DFT results

Ge1 Ti1 W1 (space group P-62m, No. 189) by SCAN → density of states N(E) averaged over approximately EF ± 0.2 eV 0.781 states/eV per atom
Fe1 Sb1 Se4 (space group P-6m2, No. 187) by rev-vdW-DF2 → density of states N(E) averaged over approximately EF ± 0.2 eV 0.606 states/eV per atom, spin polarization near EF -27.57 %, maximum spin magnetic moment on a single atom 1.937 Bohr magnetons